Relaxed structures from a DFT study of the reaction SnH3* → SnH2* + H* (decomposition of an adsorbed fragment; the group's H moves to a surface Ge atom that is two bonds from its site, and its Sn atom bonds to a surface Ge atom that is two bonds from its site) at the two atoms of one dimer (Ge-SnH3 and Ge-H) on otherwise clean Ge(001)-2×1

They can include metastable forms and reference structures, such as a clean host or a free molecule. Learned potentials proposed many of the starting structures, and made any amorphous part.

A slab (Ge112H36Sn), relaxed in r2SCAN+rVV10 with the first 64 atoms held:
149
Lattice="16.001 0 0 0 16.001 0 0 0 25" pbc="T T F"
H 2 0.829 6
H 6 0.829 6
H 10.001 0.829 6
H 14.001 0.829 6
H 2 3.171 6
H 6 3.171 6
H 10.001 3.171 6
H 14.001 3.171 6
H 2 4.829 6
H 6 4.829 6
H 10.001 4.829 6
H 14.001 4.829 6
H 2 7.171 6
H 6 7.171 6
H 10.001 7.171 6
H 14.001 7.171 6
H 2 8.83 6
H 6 8.83 6
H 10.001 8.83 6
H 14.001 8.83 6
H 2 11.172 6
H 6 11.172 6
H 10.001 11.172 6
H 14.001 11.172 6
H 2 12.83 6
H 6 12.83 6
H 10.001 12.83 6
H 14.001 12.83 6
H 2 15.172 6
H 6 15.172 6
H 10.001 15.172 6
H 14.001 15.172 6
Ge 2 2 7
Ge 6 2 7
Ge 10.001 2 7
Ge 14.001 2 7
Ge 2 6 7
Ge 6 6 7
Ge 10.001 6 7
Ge 14.001 6 7
Ge 2 10.001 7
Ge 6 10.001 7
Ge 10.001 10.001 7
Ge 14.001 10.001 7
Ge 2 14.001 7
Ge 6 14.001 7
Ge 10.001 14.001 7
Ge 14.001 14.001 7
Ge 0 2 8.414
Ge 4 2 8.414
Ge 8.001 2 8.414
Ge 12.001 2 8.414
Ge 0 6 8.414
Ge 4 6 8.414
Ge 8.001 6 8.414
Ge 12.001 6 8.414
Ge 0 10.001 8.414
Ge 4 10.001 8.414
Ge 8.001 10.001 8.414
Ge 12.001 10.001 8.414
Ge 0 14.001 8.414
Ge 4 14.001 8.414
Ge 8.001 14.001 8.414
Ge 12.001 14.001 8.414
Ge 4.063 0 9.823
Ge 7.989 0 9.827
Ge 12.062 0 9.825
Ge 15.985 0 9.827
Ge 4.017 4 9.826
Ge 7.941 3.999 9.825
Ge 12.014 3.997 9.82
Ge 15.941 4 9.822
Ge 4.065 8 9.825
Ge 7.98 8.001 9.822
Ge 12.05 8 9.82
Ge 15.989 8.001 9.827
Ge 4.017 12 9.826
Ge 7.94 12.002 9.824
Ge 12.014 12.004 9.819
Ge 15.941 12.002 9.822
Ge 2.032 0.001 11.144
Ge 1.969 4.001 11.145
Ge 9.976 3.999 11.143
Ge 2.034 8.002 11.148
Ge 10.021 8 11.141
Ge 1.97 12 11.145
Ge 9.976 12 11.141
Ge 10.034 0 11.152
Ge 6.029 0 11.33
Ge 14.026 0 11.334
Ge 5.973 4.007 11.334
Ge 13.97 3.994 11.321
Ge 6.027 8.001 11.336
Ge 14.019 8.001 11.319
Ge 5.973 11.995 11.333
Ge 13.97 12.008 11.321
Ge 1.997 2.001 12.534
Ge 9.992 2.002 12.539
Ge 1.999 6 12.537
Ge 9.962 5.995 12.51
Ge 1.999 10.002 12.539
Ge 9.961 10.006 12.51
Ge 1.997 14.002 12.531
Ge 9.992 13.997 12.536
Ge 5.994 2.002 12.788
Ge 13.996 2.002 12.795
Ge 6.012 6 12.803
Ge 14.009 5.998 12.774
Ge 6.013 10.001 12.802
Ge 14.009 10.004 12.773
Ge 5.994 14 12.789
Ge 13.996 13.999 12.797
Ge 3.91 1.873 14.129
Ge 11.907 1.859 14.138
Ge 0.084 2.129 14.129
Ge 8.076 2.128 14.132
Ge 0.083 5.867 14.132
Ge 8.117 5.915 14.113
Ge 11.896 6.025 14.067
Ge 3.916 6.132 14.131
Ge 3.918 9.87 14.132
Ge 11.895 9.978 14.067
Ge 0.082 10.13 14.132
Ge 8.117 10.086 14.113
Ge 0.086 13.87 14.128
Ge 8.077 13.871 14.13
Ge 3.908 14.13 14.128
Ge 11.906 14.144 14.136
Ge 0.985 -0.001 14.915
Ge 8.977 -0.001 14.92
Ge 3.013 4.004 14.917
Ge 10.946 3.952 14.936
Ge 0.98 7.999 14.913
Ge 3.012 11.998 14.915
Ge 10.945 12.051 14.936
Ge 8.657 8 15.313
Ge 11.155 8.002 15.326
Ge 3.374 0 15.742
Ge 0.619 3.997 15.746
Ge 8.565 4.021 15.729
Ge 3.368 8.001 15.745
Ge 0.62 12.001 15.745
Ge 8.564 11.979 15.73
Ge 11.369 0.001 15.751
H 11.746 8.002 16.748
H 6.14 8.013 17.822
Sn 7.853 8.007 17.797
H 8.419 6.62 18.624
H 8.428 9.4 18.608

A slab (Ge112H36Sn), relaxed in r2SCAN+rVV10 with the first 64 atoms held:
149
Lattice="16.001 0 0 0 16.001 0 0 0 25" pbc="T T F"
H 2 0.829 6
H 6 0.829 6
H 10.001 0.829 6
H 14.001 0.829 6
H 2 3.171 6
H 6 3.171 6
H 10.001 3.171 6
H 14.001 3.171 6
H 2 4.829 6
H 6 4.829 6
H 10.001 4.829 6
H 14.001 4.829 6
H 2 7.171 6
H 6 7.171 6
H 10.001 7.171 6
H 14.001 7.171 6
H 2 8.83 6
H 6 8.83 6
H 10.001 8.83 6
H 14.001 8.83 6
H 2 11.172 6
H 6 11.172 6
H 10.001 11.172 6
H 14.001 11.172 6
H 2 12.83 6
H 6 12.83 6
H 10.001 12.83 6
H 14.001 12.83 6
H 2 15.172 6
H 6 15.172 6
H 10.001 15.172 6
H 14.001 15.172 6
Ge 2 2 7
Ge 6 2 7
Ge 10.001 2 7
Ge 14.001 2 7
Ge 2 6 7
Ge 6 6 7
Ge 10.001 6 7
Ge 14.001 6 7
Ge 2 10.001 7
Ge 6 10.001 7
Ge 10.001 10.001 7
Ge 14.001 10.001 7
Ge 2 14.001 7
Ge 6 14.001 7
Ge 10.001 14.001 7
Ge 14.001 14.001 7
Ge 0 2 8.414
Ge 4 2 8.414
Ge 8.001 2 8.414
Ge 12.001 2 8.414
Ge 0 6 8.414
Ge 4 6 8.414
Ge 8.001 6 8.414
Ge 12.001 6 8.414
Ge 0 10.001 8.414
Ge 4 10.001 8.414
Ge 8.001 10.001 8.414
Ge 12.001 10.001 8.414
Ge 0 14.001 8.414
Ge 4 14.001 8.414
Ge 8.001 14.001 8.414
Ge 12.001 14.001 8.414
Ge 4.014 0 9.827
Ge 7.939 0 9.825
Ge 12.012 -0.001 9.828
Ge 15.936 0 9.824
Ge 4.058 3.999 9.821
Ge 7.987 3.998 9.82
Ge 12.064 3.998 9.823
Ge 15.983 4.002 9.827
Ge 4.01 8 9.824
Ge 7.951 8 9.82
Ge 12.023 8 9.821
Ge 15.936 8.001 9.827
Ge 4.058 12.002 9.821
Ge 7.988 12.004 9.82
Ge 12.064 12.002 9.823
Ge 15.983 12 9.827
Ge 1.967 0.001 11.145
Ge 2.03 4.003 11.145
Ge 10.028 3.999 11.138
Ge 1.967 8.001 11.149
Ge 9.981 8.001 11.141
Ge 2.03 12.001 11.145
Ge 10.029 12.005 11.139
Ge 9.966 0 11.153
Ge 5.973 -0.001 11.332
Ge 13.97 0 11.332
Ge 6.029 3.991 11.319
Ge 14.027 4.008 11.337
Ge 5.978 8 11.313
Ge 13.972 8 11.34
Ge 6.028 12.008 11.319
Ge 14.027 11.993 11.338
Ge 2.001 2.002 12.532
Ge 10.008 2.005 12.537
Ge 2.002 6 12.541
Ge 10.051 5.992 12.506
Ge 2.002 10.003 12.537
Ge 10.05 10.01 12.504
Ge 2.001 14.002 12.536
Ge 10.007 13.998 12.541
Ge 6.002 2 12.794
Ge 14.004 2.002 12.793
Ge 5.986 5.998 12.766
Ge 13.985 6.002 12.81
Ge 5.985 10.001 12.767
Ge 13.985 9.999 12.811
Ge 6.002 13.999 12.793
Ge 14.004 13.998 12.791
Ge 8.105 6.031 14.042
Ge 8.105 9.97 14.04
Ge 0.091 1.872 14.13
Ge 8.091 1.86 14.132
Ge 3.913 2.128 14.127
Ge 11.92 2.131 14.134
Ge 3.918 5.868 14.134
Ge 11.88 5.91 14.129
Ge 0.085 6.131 14.133
Ge 0.087 9.867 14.131
Ge 3.915 10.129 14.131
Ge 11.879 10.092 14.129
Ge 3.916 13.869 14.13
Ge 11.922 13.869 14.138
Ge 0.089 14.127 14.131
Ge 8.089 14.139 14.135
Ge 11.019 -0.001 14.917
Ge 0.988 4.002 14.92
Ge 9.041 3.959 14.932
Ge 3.027 7.998 14.926
Ge 0.988 11.995 14.918
Ge 9.04 12.04 14.934
Ge 3.015 15.998 14.914
Ge 8.807 8 15.337
Ge 11.314 8.001 15.303
Ge 0.626 -0.001 15.742
Ge 8.627 0 15.745
Ge 3.383 3.996 15.746
Ge 11.421 4.018 15.74
Ge 0.632 7.999 15.747
Ge 3.383 12 15.746
Ge 11.42 11.982 15.741
H 11.771 8.002 16.775
H 5.784 7.993 17.099
Sn 7.442 8.005 17.558
H 7.757 6.614 18.504
H 7.744 9.414 18.482

A slab (Ge112H36Sn), relaxed in r2SCAN+rVV10 with the first 64 atoms held:
149
Lattice="16.001 0 0 0 16.001 0 0 0 25" pbc="T T F"
H 2 0.829 6
H 6 0.829 6
H 10.001 0.829 6
H 14.001 0.829 6
H 2 3.171 6
H 6 3.171 6
H 10.001 3.171 6
H 14.001 3.171 6
H 2 4.829 6
H 6 4.829 6
H 10.001 4.829 6
H 14.001 4.829 6
H 2 7.171 6
H 6 7.171 6
H 10.001 7.171 6
H 14.001 7.171 6
H 2 8.83 6
H 6 8.83 6
H 10.001 8.83 6
H 14.001 8.83 6
H 2 11.172 6
H 6 11.172 6
H 10.001 11.172 6
H 14.001 11.172 6
H 2 12.83 6
H 6 12.83 6
H 10.001 12.83 6
H 14.001 12.83 6
H 2 15.172 6
H 6 15.172 6
H 10.001 15.172 6
H 14.001 15.172 6
Ge 2 2 7
Ge 6 2 7
Ge 10.001 2 7
Ge 14.001 2 7
Ge 2 6 7
Ge 6 6 7
Ge 10.001 6 7
Ge 14.001 6 7
Ge 2 10.001 7
Ge 6 10.001 7
Ge 10.001 10.001 7
Ge 14.001 10.001 7
Ge 2 14.001 7
Ge 6 14.001 7
Ge 10.001 14.001 7
Ge 14.001 14.001 7
Ge 0 2 8.414
Ge 4 2 8.414
Ge 8.001 2 8.414
Ge 12.001 2 8.414
Ge 0 6 8.414
Ge 4 6 8.414
Ge 8.001 6 8.414
Ge 12.001 6 8.414
Ge 0 10.001 8.414
Ge 4 10.001 8.414
Ge 8.001 10.001 8.414
Ge 12.001 10.001 8.414
Ge 0 14.001 8.414
Ge 4 14.001 8.414
Ge 8.001 14.001 8.414
Ge 12.001 14.001 8.414
Ge 4.013 0 9.826
Ge 7.939 0 9.825
Ge 12.012 0 9.828
Ge 15.936 0 9.824
Ge 4.058 3.999 9.821
Ge 7.987 3.997 9.82
Ge 12.064 3.998 9.823
Ge 15.983 4.002 9.828
Ge 4.009 8 9.824
Ge 7.951 8.001 9.82
Ge 12.023 8 9.821
Ge 15.937 8.001 9.827
Ge 4.058 12.002 9.821
Ge 7.987 12.004 9.82
Ge 12.064 12.003 9.823
Ge 15.983 12 9.828
Ge 1.967 -0.001 11.146
Ge 2.029 4.002 11.146
Ge 10.029 3.998 11.137
Ge 9.982 8 11.14
Ge 2.03 11.999 11.146
Ge 10.029 12.004 11.138
Ge 9.966 -0.001 11.153
Ge 1.967 8 11.15
Ge 5.973 0 11.332
Ge 13.971 0 11.333
Ge 6.028 3.992 11.319
Ge 14.027 4.008 11.338
Ge 5.978 8 11.313
Ge 13.973 8.001 11.34
Ge 6.027 12.008 11.319
Ge 14.027 11.993 11.338
Ge 2.001 2.001 12.533
Ge 10.007 2.005 12.537
Ge 2.005 5.999 12.542
Ge 10.051 5.991 12.504
Ge 2.004 10.001 12.539
Ge 10.05 10.009 12.503
Ge 2.001 14 12.536
Ge 10.006 13.996 12.54
Ge 6.001 2.001 12.794
Ge 14.004 2.002 12.793
Ge 5.985 5.998 12.767
Ge 13.986 6.003 12.81
Ge 5.984 10.002 12.767
Ge 13.986 9.998 12.812
Ge 6.001 13.999 12.792
Ge 14.004 13.999 12.791
Ge 8.106 6.03 14.039
Ge 8.105 9.97 14.038
Ge 0.091 1.872 14.13
Ge 8.09 1.862 14.133
Ge 3.914 2.131 14.128
Ge 11.919 2.133 14.135
Ge 3.919 5.873 14.136
Ge 11.88 5.91 14.129
Ge 0.087 6.134 14.133
Ge 0.088 9.867 14.132
Ge 3.916 10.131 14.135
Ge 11.878 10.092 14.128
Ge 3.915 13.872 14.13
Ge 11.921 13.869 14.136
Ge 0.089 14.128 14.131
Ge 8.088 14.138 14.134
Ge 3.015 0.001 14.915
Ge 11.019 0 14.915
Ge 0.988 4.005 14.917
Ge 9.038 3.959 14.934
Ge 3.03 8.002 14.932
Ge 0.988 11.997 14.918
Ge 9.038 12.04 14.934
Ge 8.807 8 15.333
Ge 11.314 8.001 15.303
Ge 0.626 0 15.743
Ge 8.627 0 15.744
Ge 3.382 3.999 15.746
Ge 11.419 4.019 15.74
Ge 3.383 12.003 15.747
Ge 11.418 11.983 15.739
Ge 0.633 8 15.751
H 11.768 8.002 16.776
H 5.764 7.995 17.052
Sn 7.416 7.999 17.536
H 7.718 6.6 18.475
H 7.713 9.4 18.473

A slab (Ge112H36Sn), relaxed in r2SCAN+rVV10 with the first 64 atoms held:
149
Lattice="16.001 0 0 0 16.001 0 0 0 25" pbc="T T F"
H 2 0.829 6
H 6 0.829 6
H 10.001 0.829 6
H 14.001 0.829 6
H 2 3.171 6
H 6 3.171 6
H 10.001 3.171 6
H 14.001 3.171 6
H 2 4.829 6
H 6 4.829 6
H 10.001 4.829 6
H 14.001 4.829 6
H 2 7.171 6
H 6 7.171 6
H 10.001 7.171 6
H 14.001 7.171 6
H 2 8.83 6
H 6 8.83 6
H 10.001 8.83 6
H 14.001 8.83 6
H 2 11.172 6
H 6 11.172 6
H 10.001 11.172 6
H 14.001 11.172 6
H 2 12.83 6
H 6 12.83 6
H 10.001 12.83 6
H 14.001 12.83 6
H 2 15.172 6
H 6 15.172 6
H 10.001 15.172 6
H 14.001 15.172 6
Ge 2 2 7
Ge 6 2 7
Ge 10.001 2 7
Ge 14.001 2 7
Ge 2 6 7
Ge 6 6 7
Ge 10.001 6 7
Ge 14.001 6 7
Ge 2 10.001 7
Ge 6 10.001 7
Ge 10.001 10.001 7
Ge 14.001 10.001 7
Ge 2 14.001 7
Ge 6 14.001 7
Ge 10.001 14.001 7
Ge 14.001 14.001 7
Ge 0 2 8.414
Ge 4 2 8.414
Ge 8.001 2 8.414
Ge 12.001 2 8.414
Ge 0 6 8.414
Ge 4 6 8.414
Ge 8.001 6 8.414
Ge 12.001 6 8.414
Ge 0 10.001 8.414
Ge 4 10.001 8.414
Ge 8.001 10.001 8.414
Ge 12.001 10.001 8.414
Ge 0 14.001 8.414
Ge 4 14.001 8.414
Ge 8.001 14.001 8.414
Ge 12.001 14.001 8.414
Ge 4.026 0.005 9.833
Ge 11.999 0.006 9.837
Ge 15.943 0.005 9.819
Ge 4.058 3.993 9.815
Ge 7.992 3.991 9.824
Ge 12.072 3.986 9.814
Ge 15.986 4.001 9.83
Ge 4.017 8.005 9.817
Ge 7.962 8.009 9.828
Ge 12.048 8.016 9.802
Ge 15.956 7.999 9.818
Ge 4.052 11.999 9.827
Ge 7.956 11.999 9.816
Ge 12.024 11.993 9.835
Ge 15.975 12 9.825
Ge 7.952 15.999 9.841
Ge 1.971 0.006 11.142
Ge 10.047 3.949 11.126
Ge 2.036 4.004 11.145
Ge 1.979 7.995 11.147
Ge 10.029 8.006 11.12
Ge 2.018 12.003 11.147
Ge 9.974 0.031 11.207
Ge 9.975 11.972 11.159
Ge 13.971 0.032 11.316
Ge 6.019 3.978 11.31
Ge 14.028 4.008 11.334
Ge 5.975 8.004 11.309
Ge 13.993 7.981 11.314
Ge 6.015 12.001 11.343
Ge 14.002 11.995 11.322
Ge 5.983 0.019 11.353
Ge 10.121 5.979 12.396
Ge 1.988 2.003 12.534
Ge 2.021 6 12.547
Ge 1.986 10 12.529
Ge 1.99 14.007 12.531
Ge 9.911 13.973 12.528
Ge 9.926 2.024 12.641
Ge 9.914 9.98 12.56
Ge 6.002 5.991 12.722
Ge 14.033 14.017 12.746
Ge 6.017 2.019 12.839
Ge 13.975 2.015 12.808
Ge 13.987 6.004 12.802
Ge 5.973 9.983 12.798
Ge 14.017 9.986 12.767
Ge 5.983 14.012 12.797
Ge 8.193 5.984 13.798
Ge 0.075 1.879 14.128
Ge 3.902 2.136 14.127
Ge 3.954 5.863 14.135
Ge 11.875 5.881 14.092
Ge 0.087 6.125 14.119
Ge 0.083 9.855 14.136
Ge 11.904 9.914 14.068
Ge 3.888 10.123 14.126
Ge 3.896 13.877 14.129
Ge 0.084 14.139 14.133
Ge 8.061 14.138 14.139
Ge 11.936 14.101 14.064
Ge 11.904 2.247 14.182
Ge 8.036 9.904 14.181
Ge 8.063 2.017 14.276
Ge 3.002 0.01 14.918
Ge 10.895 0.162 14.925
Ge 0.988 4.004 14.919
Ge 3.024 7.981 14.917
Ge 0.968 11.997 14.909
Ge 11.071 12.021 14.928
Ge 8.814 4.177 15.349
Ge 11.189 7.906 15.304
Ge 8.592 12.029 15.3
Ge 8.685 7.802 15.378
Ge 0.609 0.011 15.746
Ge 3.382 4 15.748
Ge 0.629 7.981 15.746
Ge 3.357 12.001 15.736
Ge 8.543 0.016 15.755
Ge 11.366 4.105 15.793
H 11.764 7.982 16.73
H 8.372 12.033 16.823
H 6.116 6.036 17.143
Sn 7.841 5.936 17.151
H 8.364 6.057 18.79

A slab (Ge112H38Sn), relaxed in r2SCAN+rVV10 with the first 64 atoms held:
151
Lattice="16.001 0 0 0 16.001 0 0 0 25" pbc="T T F"
H 2 0.829 6
H 6 0.829 6
H 10.001 0.829 6
H 14.001 0.829 6
H 2 3.171 6
H 6 3.171 6
H 10.001 3.171 6
H 14.001 3.171 6
H 2 4.829 6
H 6 4.829 6
H 10.001 4.829 6
H 14.001 4.829 6
H 2 7.171 6
H 6 7.171 6
H 10.001 7.171 6
H 14.001 7.171 6
H 2 8.83 6
H 6 8.83 6
H 10.001 8.83 6
H 14.001 8.83 6
H 2 11.172 6
H 6 11.172 6
H 10.001 11.172 6
H 14.001 11.172 6
H 2 12.83 6
H 6 12.83 6
H 10.001 12.83 6
H 14.001 12.83 6
H 2 15.172 6
H 6 15.172 6
H 10.001 15.172 6
H 14.001 15.172 6
Ge 2 2 7
Ge 6 2 7
Ge 10.001 2 7
Ge 14.001 2 7
Ge 2 6 7
Ge 6 6 7
Ge 10.001 6 7
Ge 14.001 6 7
Ge 2 10.001 7
Ge 6 10.001 7
Ge 10.001 10.001 7
Ge 14.001 10.001 7
Ge 2 14.001 7
Ge 6 14.001 7
Ge 10.001 14.001 7
Ge 14.001 14.001 7
Ge 0 2 8.414
Ge 4 2 8.414
Ge 8.001 2 8.414
Ge 12.001 2 8.414
Ge 0 6 8.414
Ge 4 6 8.414
Ge 8.001 6 8.414
Ge 12.001 6 8.414
Ge 0 10.001 8.414
Ge 4 10.001 8.414
Ge 8.001 10.001 8.414
Ge 12.001 10.001 8.414
Ge 0 14.001 8.414
Ge 4 14.001 8.414
Ge 8.001 14.001 8.414
Ge 12.001 14.001 8.414
Ge 4.026 0.002 9.836
Ge 7.946 0.003 9.833
Ge 11.998 0.006 9.833
Ge 15.94 0.001 9.823
Ge 4.057 3.993 9.815
Ge 7.984 3.994 9.815
Ge 12.068 3.987 9.807
Ge 15.99 4 9.827
Ge 4.017 8.007 9.82
Ge 7.958 8.004 9.818
Ge 12.041 8.014 9.802
Ge 15.952 8.002 9.821
Ge 4.06 11.999 9.83
Ge 7.977 12 9.826
Ge 12.026 11.994 9.839
Ge 15.974 12 9.832
Ge 1.97 0 11.145
Ge 2.035 4.003 11.147
Ge 10.039 3.965 11.109
Ge 1.977 8.002 11.148
Ge 10.011 8.036 11.107
Ge 2.024 12.004 11.146
Ge 9.965 0.016 11.184
Ge 9.992 11.98 11.184
Ge 13.965 0.003 11.322
Ge 6.018 3.978 11.309
Ge 14.024 4.001 11.322
Ge 5.98 8.016 11.309
Ge 13.987 8.007 11.318
Ge 6.028 12.002 11.344
Ge 14.001 11.992 11.334
Ge 5.987 0.005 11.356
Ge 10.102 6.002 12.369
Ge 1.991 2.001 12.533
Ge 2.025 6.003 12.542
Ge 1.991 10.003 12.535
Ge 1.993 14.003 12.539
Ge 9.949 14.004 12.534
Ge 9.93 2.024 12.579
Ge 9.96 9.969 12.567
Ge 5.995 5.998 12.714
Ge 6.014 2.011 12.83
Ge 14 2.003 12.789
Ge 14.029 6.003 12.771
Ge 5.999 9.991 12.809
Ge 13.986 9.993 12.803
Ge 6.011 14.002 12.815
Ge 14.001 14.004 12.782
Ge 8.186 5.995 13.795
Ge 11.9 6.007 14.018
Ge 0.083 1.869 14.136
Ge 3.904 2.127 14.126
Ge 11.891 2.056 14.11
Ge 3.952 5.867 14.133
Ge 0.102 6.127 14.125
Ge 0.08 9.861 14.136
Ge 11.86 9.984 14.097
Ge 3.904 10.129 14.127
Ge 3.91 13.869 14.132
Ge 11.889 13.965 14.086
Ge 0.079 14.127 14.136
Ge 8.108 14.09 14.145
Ge 8.085 1.96 14.235
Ge 8.08 9.95 14.176
Ge 0.994 3.998 14.917
Ge 3.03 7.99 14.916
Ge 0.978 11.994 14.918
Ge 3.008 15.998 14.92
Ge 10.897 0.01 14.979
Ge 11.183 4.07 15.322
Ge 8.68 4.152 15.339
Ge 11.22 7.957 15.319
Ge 8.717 7.82 15.353
Ge 8.7 12.021 15.352
Ge 11.196 11.982 15.352
Ge 3.388 3.997 15.743
Ge 0.635 7.99 15.745
Ge 3.368 11.998 15.744
Ge 0.615 15.998 15.749
Ge 8.531 15.994 15.762
H 11.768 4.088 16.746
H 11.779 7.91 16.753
H 8.223 12.026 16.816
H 11.765 12.013 16.781
Sn 7.938 5.988 17.173
H 6.216 6.009 17.264
H 8.563 5.992 18.78

A slab (Ge112H36Sn), relaxed in r2SCAN+rVV10 with the first 64 atoms held:
149
Lattice="16.001 0 0 0 16.001 0 0 0 25" pbc="T T F"
H 2 0.829 6
H 6 0.829 6
H 10.001 0.829 6
H 14.001 0.829 6
H 2 3.171 6
H 6 3.171 6
H 10.001 3.171 6
H 14.001 3.171 6
H 2 4.829 6
H 6 4.829 6
H 10.001 4.829 6
H 14.001 4.829 6
H 2 7.171 6
H 6 7.171 6
H 10.001 7.171 6
H 14.001 7.171 6
H 2 8.83 6
H 6 8.83 6
H 10.001 8.83 6
H 14.001 8.83 6
H 2 11.172 6
H 6 11.172 6
H 10.001 11.172 6
H 14.001 11.172 6
H 2 12.83 6
H 6 12.83 6
H 10.001 12.83 6
H 14.001 12.83 6
H 2 15.172 6
H 6 15.172 6
H 10.001 15.172 6
H 14.001 15.172 6
Ge 2 2 7
Ge 6 2 7
Ge 10.001 2 7
Ge 14.001 2 7
Ge 2 6 7
Ge 6 6 7
Ge 10.001 6 7
Ge 14.001 6 7
Ge 2 10.001 7
Ge 6 10.001 7
Ge 10.001 10.001 7
Ge 14.001 10.001 7
Ge 2 14.001 7
Ge 6 14.001 7
Ge 10.001 14.001 7
Ge 14.001 14.001 7
Ge 0 2 8.414
Ge 4 2 8.414
Ge 8.001 2 8.414
Ge 12.001 2 8.414
Ge 0 6 8.414
Ge 4 6 8.414
Ge 8.001 6 8.414
Ge 12.001 6 8.414
Ge 0 10.001 8.414
Ge 4 10.001 8.414
Ge 8.001 10.001 8.414
Ge 12.001 10.001 8.414
Ge 0 14.001 8.414
Ge 4 14.001 8.414
Ge 8.001 14.001 8.414
Ge 12.001 14.001 8.414
Ge 4.026 0.002 9.834
Ge 7.948 0.003 9.834
Ge 11.995 0.006 9.836
Ge 15.94 0.001 9.822
Ge 4.057 3.993 9.814
Ge 7.983 3.994 9.816
Ge 12.069 3.987 9.808
Ge 15.99 4 9.826
Ge 4.016 8.007 9.817
Ge 7.959 8.005 9.82
Ge 12.039 8.014 9.804
Ge 15.953 8.002 9.819
Ge 4.061 11.999 9.83
Ge 7.977 12.001 9.828
Ge 12.027 11.994 9.84
Ge 15.975 12 9.831
Ge 1.97 0.001 11.142
Ge 2.035 4.004 11.146
Ge 10.04 3.961 11.111
Ge 1.978 8.002 11.147
Ge 10.013 8.039 11.117
Ge 2.024 12.004 11.145
Ge 9.965 0.019 11.194
Ge 9.994 11.986 11.187
Ge 13.966 0.002 11.319
Ge 6.017 3.977 11.311
Ge 14.026 3.999 11.321
Ge 5.975 8.017 11.304
Ge 13.987 8.005 11.315
Ge 6.028 12.002 11.346
Ge 14.004 11.992 11.333
Ge 5.985 0.005 11.352
Ge 10.097 5.995 12.372
Ge 1.99 2.001 12.531
Ge 2.024 6.003 12.541
Ge 1.991 10.004 12.533
Ge 1.993 14.005 12.537
Ge 9.94 14 12.548
Ge 9.92 2.034 12.596
Ge 9.951 9.982 12.577
Ge 5.989 6.001 12.71
Ge 6.011 2.008 12.83
Ge 14.004 2.001 12.785
Ge 14.03 6.002 12.769
Ge 5.996 9.987 12.808
Ge 13.989 9.992 12.799
Ge 6.007 14.004 12.814
Ge 14.004 14.003 12.779
Ge 8.177 6.001 13.794
Ge 11.909 5.993 14.024
Ge 0.083 1.867 14.134
Ge 3.901 2.125 14.124
Ge 11.904 2.059 14.116
Ge 3.95 5.865 14.132
Ge 0.102 6.125 14.123
Ge 0.08 9.859 14.133
Ge 11.872 9.988 14.102
Ge 3.902 10.126 14.125
Ge 3.909 13.867 14.131
Ge 11.902 13.948 14.095
Ge 0.08 14.126 14.132
Ge 8.07 1.952 14.244
Ge 8.069 9.947 14.185
Ge 8.094 14.098 14.153
Ge 0.992 3.996 14.917
Ge 3.027 7.988 14.915
Ge 0.975 11.992 14.915
Ge 3.006 15.995 14.918
Ge 10.914 0.003 14.959
Ge 11.183 4.061 15.348
Ge 8.659 4.151 15.336
Ge 11.223 7.953 15.307
Ge 8.72 7.819 15.355
Ge 8.683 12.024 15.355
Ge 11.201 11.978 15.387
Ge 3.386 3.995 15.742
Ge 0.633 7.988 15.744
Ge 3.366 11.996 15.742
Ge 0.613 15.996 15.747
Ge 8.546 15.993 15.767
H 11.781 7.912 16.741
H 8.19 12.028 16.813
Sn 7.936 5.989 17.175
H 6.215 6.03 17.289
H 8.581 5.992 18.774
